First-principles data

According to DFT (PBEsol), migration of the Pd_Mo–Va_Mo pair in molybdenum (path: the lowest for long-range travel) has a migration barrier of 1.29 eV.
At the hybrid DFT (HSE06) level, wurtzite AlN with Mg on 25% of the cation sites and Zr on 25% of the cation sites (stress-free, one quasi-random Al24Mg12Zr12N48 cell, single domain) (remark: not checked against measurements) shows an elastic constant C11 of 270 GPa, an elastic constant C12 of 137 GPa, an elastic constant C13 of 126 GPa, an elastic constant C33 of 159 GPa and an elastic constant C44 of 98 GPa.
At the rev-vdW-DF2//r2SCAN+rVV10 level, the reaction SiCl4(g) → SiCl3* + Cl* (dissociative adsorption; SiCl3 goes to the C atom and Cl to the Si atom) at two bonded surface atoms (bare Si and bare C) on otherwise H-covered 4H-SiC(11-20) (1.07 nm² cell) (remark: not checked against measurements) shows an adsorption energy before reaction (negative if bound) of -0.44 eV and a reaction energy (from the separated reactants to the product) of -1.46 eV.
According to DFT (PBEsol), a NaCl-type SrO–BaO superlattice with (110) orientation (3 and 1 cation planes in turn, stress-free, space group Pmmm, pseudocubic axes a ≤ b) (remark: not checked against measurements) has a lattice constant a of 5.223 Å, a lattice constant b of 5.223 Å, a lattice constant c of 5.229 Å, a volume per formula unit of 35.65 Å³ and a largest deviation of a cell angle from 90° of 0.3 degrees.
At the RPBE level, a substitutional vanadium impurity in hexagonal close-packed titanium (remark: the same calculation in PBEsol missed its lab check) shows a relaxation volume of -3.9 Å³, a slope of the formation energy with tensile biaxial strain in the (001) plane of 37 meV/% and a slope of the formation energy with tensile strain under uniaxial stress along [100] of 11 meV/%.
At the ωB97X-D3(BJ) level, gaseous RhI3 (name: rhodium triiodide) (remark: a ground state's spin is unsure) shows a Rh-I distance (center to ligand) of 2.448 Å, a smallest I-Rh-I angle of 96 degrees and a largest I-Rh-I angle of 97 degrees.
According to ωB97M-V/C-PCM//B3LYP-D4, the aqueous cleavage of the P-O bond of [PH(O)2-OCH2CH3]⁻ by OH⁻ (3 further explicit waters, etchant at 1 mol/L, associative path) (remark: this method missed its lab check; in ωB97M-V/SMD it lies below a neighboring minimum, so is no barrier from that side; continuum solvation is poor at so high a charge) has a Gibbs energy of the first transition state relative to the separated reactants (P-O forms, 25 °C) of 129.1 kJ/mol and a Gibbs energy of the second transition state relative to the separated reactants (P-O breaks and H transfer, 25 °C) of 125.4 kJ/mol.
According to DFT (r2SCAN), InGaZnO4 (R3m) with Ge on 6.25% of the Zn sites (7.7×10²⁰ cm⁻³) (crystal with Ga and Zn in separate layers, periodic array of neutral dopants, at the undoped r2SCAN lattice, no spin-orbit coupling) (remark: not checked against measurements) has a Fermi level above the conduction band edge (undoped host with as many electrons in jellium) of 1.423 eV.
At the DFT (r2SCAN) level, interstitial H near the interface of monoclinic HfO2(001) on amorphous SiO2 (0.5 Å into the amorphous SiO2 from interface 2, bonded to 1 O at charge +1, bonded to 2 Hf at charge -1) (remark: one site in one model; the H stays a proton, with its electrons on the stack's own atoms; the same calculation in HSE06 missed its lab check) shows an effective correlation energy U (charge 0) of -1.71 eV.
At the DFT-LDA level, gallium- and yttrium-codoped wurtzite AlN, with 12.5% and 12.5% of cation sites occupied, respectively (stress-free, one quasi-random Al36Ga6Y6N48 cell, single domain) (remark: not checked against measurements) shows a piezoelectric constant e33 of 1.79 C/m², a piezoelectric constant e31 of -0.72 C/m², a piezoelectric constant e15 of -0.43 C/m² and a piezoelectric constant e31,f of a clamped film of -1.47 C/m².
At the r2SCAN-D4//ωB97X-D3(BJ) level, gaseous HfF4(NH3) (name: amminetetrafluorohafnium) (remark: not checked against measurements) shows a vertical ionization energy of 12.03 eV and an adiabatic ionization energy (the cation is in loosely held pieces) of 10.32 eV.
At the ωB97M-V//ωB97X-D3(BJ) level, the polar dissociation of an isolated WHF3 molecule to WF3⁺ and H⁻ by electron impact (remark: not checked against measurements; a ground state's spin is unsure; spin-contaminated) shows a thermochemical threshold energy at 0 K of 10.51 eV.
According to HSE06 ΔSCF on r2SCAN geometries, the C–vacancy complex (C_B–Va_B) in zincblende boron nitride (charge -2, atom: C with 4 N at 1.39 to 1.57 Å, part of the defect) (remark: such values missed their lab check) has a core-level C 1s binding-energy shift (relative to C on N's site at charge -1) of 7.57 eV.
At the PBE0-D3(BJ) level, the gas-phase reaction SbH2(OEt) → SbH3 + MeCHO (remark: not checked against measurements) shows a reaction enthalpy at 298 K of 67.1 kJ/mol and a reaction entropy at 298 K and 1 bar of 158 J/(mol K).
At the DFT (r2SCAN) level, an additional scandium atom in the amorphous Si3N4 matrix (charge 0, mean over cells' lowest sites) (remark: not checked against measurements; a learned potential made the glass; the guest binds to a flaw of the glass in some cells; charge or spin leaves the guest in some cells; the glass settled further in some cells) shows a solution energy (against bulk Sc) of -1.42 eV and a solution energy (against a free Sc atom) of -5.43 eV.
According to ωB97X-D3(BJ), the gas-phase reaction HfCpCl3 + cyclo[OSiH2OSiH2OSiH2OSiH2] → Hf(OSiH2OSiH2OSiH2OSiH2(cyclo[CHCHCHCHCH]))Cl3 (second reactant: a molecular model of a siloxane ring of four Si; surface modeled: silica) (remark: the new group bends back onto the metal, which a surface may not allow) has a reaction entropy at 298 K and 1 bar of -188.9 J/(mol K) and a zero-point contribution to the reaction enthalpy of 0.1 kJ/mol.
According to DD-r2SCAN, Br at the O position (Br_O) in corundum (aluminum(III) oxide) (net spin 0 μB at charge +5 and 1 μB at charge +4) (remark: it has rearranged away from the named sites; one charge is never the lowest (negative U); an unsure charge correction; such values missed their lab check) has a relaxation energy (charge +5, from the geometry of charge +4) of 2.57 eV, a Huang Rhys factor (charge +5, from the geometry of charge +4) of 40, an effective phonon energy (charge +5, along the +5/+4 configuration coordinate) of 60 meV, a relaxation energy (charge +4, from the geometry of charge +5) of 2.35 eV, a Huang Rhys factor (charge +4, from the geometry of charge +5) of 57 and an effective phonon energy (charge +4, along the +5/+4 configuration coordinate) of 37 meV.
At the CCSD(T)//ωB97X-D3(BJ) level, the gas-phase dissociative ionization e⁻ + SbH2(OMe) → SbH(OMe)⁺ + H + 2 e⁻ (remark: not checked against measurements) shows a thermochemical threshold energy at 0 K of 10.40 eV.
According to HSE06 on r2SCAN geometries, an O atom (bonded to 1 In, 2 Ga and 1 Zn; to 1 In, 1 Ga and 1 Zn without the defect; 3.36 Å from the defect) at an O vacancy holding one H (charge -1; as H on metal; the missing O was bonded to 1 In, 2 Ga and 1 Zn; nearest metals Zn at 1.6 Å, In at 2.0 Å, Ga at 2.3 Å, In at 3.2 Å and Ga at 3.4 Å) in low-density a-InGaZnO4 model with ρ = 5.24 g·cm⁻³ (remark: such values missed their lab check; a learned potential made the glass; it may ionize in a larger cell; metals trap two of the electrons, and in HSE06 such forms are almost never as stable as charge +1) has a quadrupole coupling C_Q of ¹⁷O of -2.49 MHz.
According to PBE0-D3(BJ), the gas-phase reaction GaEtCl2 → GaHCl2 + C2H4 (remark: the same calculation in ωB97M-V missed its lab check) has an activation enthalpy at 298 K (one step) of 194.1 kJ/mol and an activation entropy at 298 K and 1 bar (one step) of -19 J/(mol K).
According to r2SCAN+rVV10//rev-vdW-DF2, the reaction SiH2Br* → SiHBr* + H* on Si-terminated NbSi2(10-12) (remark: the same calculation in rev-vdW-DF2 missed its lab check; further bonds break past the saddle) has an activation barrier from the adsorbed reactant of 0.04 eV.
At the DD-PBE0 on r2SCAN geometries level, an extra Ru atom in organosilicate glass (SiCOH) with CH2 as a quarter of its bridges (charge 0, mean over cells' lowest sites) (remark: not checked against measurements; the glass is a bond-switching model; this method may prefer other sites) shows a solution energy (against a free Ru atom) of -0.77 eV.
According to PBE0-D3(BJ)//ωB97X-D3(BJ), the gas-phase ion-pair formation e⁻ + iPr-fmd → (CH3)2CHNCHNC(CH3)2⁺ + H⁻ + e⁻ (parent molecule: the neutral radical of the N,N'-diisopropylformamidinato ligand) (remark: not checked against measurements) has a thermochemical threshold energy at 0 K of 8.76 eV.
At the PBEsol ΔSCF on r2SCAN+rVV10 geometries level, an In atom (in CH3In; bonded to C, and to 2 O of the surface) of the adsorbed product of the step O-H* + O-InMe2* → (O)2InMe* + CH4 (earlier: InMe3 binds at O-H and loses Me as CH4) on a-SiO2 with OH coverage of 4.1 nm⁻² (coverage 0.69 per nm²) (remark: its lab check passed, but had no case like this; one small patch, and a learned potential made the glass; the surface is metastable, as it has a lower form; its calibration, in a metal, may not carry over; the product may have lower forms) shows a core-level In 3d5/2 binding energy (from the vacuum level of the adsorbate-free surface, calibrated to one measured line) of 451.68 eV.
At the hybrid DFT (HSE06) level, Te at the O position (Te_O) in monoclinic zirconium(IV) oxide (on the O site with 4 Zr neighbours at a mean 2.21 Å, net spin 0 μB at charge +6 and 1 μB at charge +5) (remark: it has rearranged away from the named sites; one charge is never the lowest (negative U); an unsure charge correction; one vibration describes it poorly; such barriers missed their lab check, and real ones can be far lower) shows a classical capture barrier from the configuration-coordinate curves (electron capture at charge +6) of 1.81 eV and a Marcus capture barrier (electron capture at charge +6) of 0.45 eV.
According to harmonic transition-state theory on optB88-vdW//rev-vdW-DF2, the reaction Rh(MeCp)(chd)* → Rh(MeCp)* + chd* on Rh(211) (chd: 1,3-cyclohexadiene) (remark: the same calculation in rev-vdW-DF2 missed its lab check on barriers; DFT didn't follow the whole path) has a log10 of the forward rate constant in s⁻¹ (200 °C) of 12.3, a log10 of the forward rate constant in s⁻¹ (300 °C) of 12.4, a log10 of the forward rate constant in s⁻¹ (400 °C) of 12.5, a log10 of the backward rate constant in s⁻¹ (300 °C, per site at unit coverages) of -6.8 and a log10 of the reaction probability per collision from the gas (300 °C) of 0.0.
At the LAK on r2SCAN geometries level, an O atom (bonded to 1 In, 1 Ga and 1 Zn; 3.45 Å from the defect) at interstitial H (charge -1; as H on metal; nearest metals Zn at 1.6 Å, Ga at 2.6 Å, Ga at 2.7 Å, Ga at 3.1 Å and Ga at 3.1 Å) in amorphous oxide with a metal composition of In:Ga:Zn = 2:3:1 (remark: such values missed their lab check; a learned potential made the glass; usually not the lowest form at this charge; the sign means little, as η is near 1) shows a quadrupole coupling C_Q of ¹⁷O of -4.38 MHz.
According to ωB97X-D3(BJ), the TS of the protolysis NbBr5(g) + HI(g) → NbBr4I(g) + HBr(g) (singlet path) has a magnitude of the imaginary frequency of 546 cm-1 and a total Hirshfeld charge on the first reactant's atoms of -0.01 e.
At the transition-state theory on rev-vdW-DF2//r2SCAN+rVV10 level, the reaction Ta(NtBu)(NMe2)3 → Ta(NMe2)3* + NtBu* (Ta(NtBu)(NMe2)3 = (tert-butylimido)tris(dimethylamido)tantalum) on clean Ru(0001) (1.01 nm² cell, gas at 10 Pa) (remark: this method missed its lab check on sticking probabilities; crowded by its periodic images; with estimated vibrations) shows a log10 of the rate constant of the reaction from the adsorbed state in s⁻¹ (250 °C) of 6.1.
According to r2SCAN-D4//ωB97X-D3(BJ), the removal of one fluorine atom from an isolated CF3NF2 molecule to leave NF2CF2 (parent molecule: pentafluoromethylamine) (remark: not checked against measurements) has a bond dissociation energy at 0 K of 5.23 eV.
According to ωB97M-V/C-PCM//B3LYP-D4, the aqueous cleavage of the Si-H bond of SiH(SiH3)2-H (a cluster model of silicon) by HF2⁻ (4 further explicit waters, etchant at 1 mol/L, associative path) (remark: this method missed its lab check) has a Gibbs energy of the reactant complex relative to the separated reactants (25 °C) of 36.5 kJ/mol, a Gibbs energy of the first transition state relative to the separated reactants (Si-F forms, 25 °C) of 75.9 kJ/mol, a Gibbs energy of the intermediate relative to the separated reactants (adduct, 25 °C) of 62.2 kJ/mol, a Gibbs energy of the second transition state relative to the separated reactants (Si-H breaks and H transfer, 25 °C) of 79.9 kJ/mol and a Gibbs energy of the product complex relative to the separated reactants (25 °C) of -39.5 kJ/mol.
At the ωB97M-V/SMD//B3LYP-D4 with 12 explicit outer waters level, the aqueous-phase deprotonation step [RuF(OH)3(H2O)2] → [RuF(OH)4(H2O)]⁻ + H⁺ (remark: this method missed its lab check; the method's mean absolute error on like measurements is 1.6 log units; a structure keeps a stray imaginary mode) shows a pKa at 25 °C of 5.3 and a standard Gibbs energy of reaction at 25 °C of 30.0 kJ/mol.